## aluminum (Al) [Fm-3m, cubic], unsupported 0.69-nm-thick nanosheet with (111) faces, made, 3-atomic-layer slab, ordered O adsorption on the top side at a coverage of 7.3 × 10¹⁴ atoms/cm², conduction along [1-21] at 300 K
RPBE on rescaled r2SCAN geometries results
remark: not checked against measurements
fraction of the adsorbate-free film's ballistic conductance along the same lattice direction: 0.541